DFT results

We ran DFT-PBEsol on trigonal CdMnTe2 (cadmium manganese telluride) [P3m1, trigonal] (remark: not the ground state) and found that its net moment is 1.25 μB per atom.
When GaAlO3 [R-3] (R-3 order with 25% unlike pairs) is calculated with DFT-PBE, the density is 5.104 g/cm³ and the mean distance to the nearest neighbour is 1.899 Å.
When HgPbSe2 [P4/mmm] is calculated with DFT-PBEsol, the bulk modulus is 59 GPa.
When Hf2Zr [P-3m1] (at 1 GPa) is calculated with DFT-PBE, the density of states within about 0.2 eV of the Fermi level is 0.841 states/eV per atom.
When monoclinic AlNbO4 [C2/m] (-0.5% uniaxial strain along [001]) is calculated with DFT-PBEsol, the longest distance from O to its first shell of neighbours is 2.178 Å and the mean transverse strain is 0.149 %.
When triclinic Si3GeN4SeO [P1, triclinic] (-1.5% biaxial strain parallel to (100)) is calculated with CHGNet 0.3.0+D3(BJ) (machine-learned potential), the energy relative to the unstrained cell is 3.943 meV/atom and the mean in-plane stress, positive in tension is -3.199 GPa.
When hexagonal Ti6AlSiC4 [P-6m2, hexagonal] (+3% biaxial (0001) strain at constant perpendicular cell length) is calculated with PET-OMAD-S (machine-learned potential), the energy relative to the unstrained cell is 26.58 meV/atom and the mean in-plane stress, positive in tension is 11.04 GPa.
We ran r²SCAN+rVV10 on tetragonal MgSn5O6 (magnesium tin oxide) [P4mm, tetragonal] (+1.5% biaxial strain parallel to (001)) and found that its hole mass (harmonic mean over directions) is 1.417 m_e.
We ran SCAN on MnFe4 [I4/mmm] (-2% biaxial strain in the (001) plane) and found that its density of states within about 0.2 eV of the Fermi level is 1.099 states/eV per atom, its spin polarisation near the Fermi level is -8.23 % and its largest spin moment on one atom is 2.571 μB.
When Sn2ZrTiO6 [P4/mmm] (on the lattice of Pb2ZrTiO6) is calculated with HSEsol, the theoretical band gap is 2.16 eV.
We ran PET-OMat-S (machine-learned potential) on Ni2AuIn3 [Cmmm] (+2% uniaxial strain along [010], other dimensions held) and found that its energy relative to the unstrained cell is 3.405 meV/atom and its uniaxial stress, positive in tension is 2.764 GPa.
We ran DFT-PBEsol on CrFeP2 [P-3m1] and found that its energy of formation is -0.55 eV per atom.